DFT results

ZrNbC2 [R-3m] by PBEsol -> density of states within about 0.2 eV of the Fermi energy 0.315 states/eV per atom, ⟨v<sub>F</sub>⟩ 6.332 10⁵ m/s
rutile zinc(II) fluoride [No. 136], (110)-oriented surface, d<sub>slab</sub> = 13.6 Å by r2SCAN -> CBM depth below vacuum 4.77 eV